Calculations on an O atom (bonded to 2 Ga and 2 Zn; 2.86 Å from the defect) at an O vacancy holding two H (charge +2; as one H on metal and a hydroxyl; the missing O was bonded to 2 Ga and 1 Zn; nearest metals Ga at 1.8 Å, Zn at 2.0 Å, Ga at 2.7 Å, Zn at 3.1 Å and Zn at 3.6 Å) in low-density a-InGaZnO4 (ρ = 5.24 g/cm³) with HSE06 on r2SCAN geometries (remark: such values missed their lab check; a learned potential made the glass) yield a ¹⁷O quadrupole coupling constant (C_Q) of 1.92 MHz.